With PBEsol on HSE06 geometries, we obtain for a Mo-on-Al substitution (Mo_Al) in α-Al2O3 [#167] (charge 0, spin 3/2, about C3 symmetry, nucleus: Mo with 6 O at 2.03 to 2.08 Å, part of the defect and with the most spin) (remark: not checked against measurements) a quadrupole coupling eQVzz/h of ⁹⁵Mo of -0.55 MHz. Calculations on an interstitial Mo atom (Mo_i) in 4H-SiC (4H polytype, charge +1, spin 1/2, about C3v symmetry, nucleus: Mo with 6 Si at 2.19 to 2.57 Å and 6 C at 2.19 to 2.31 Å, part of the defect and with the most spin) with r²SCAN on HSE06 geometries (remark: not checked against measurements) yield a quadrupole coupling eQVzz/h of ⁹⁵Mo of -3.69 MHz.